Calculated properties

crystal & space group & system & functional & remark & r2SCAN adsorption energy of C relative to that of O [eV] \\
\hline
A15 Mo3Si & Pm-3n & slab: large & r²SCAN & +2.80 eV on another face & 3.34 \\